Na2HgHF6 in Pnnm was studied in r2SCAN shifted to the HSE06 gap, where its refractive index at long wavelengths equals 1.57, its electronic permittivity equals 2.46, its refractive index at 589 nm equals 1.61, its birefringence at long wavelengths equals 0.143, its birefringence at 589 nm equals 0.179 and its onset of direct absorption at 1 per μm equals 3.46 eV.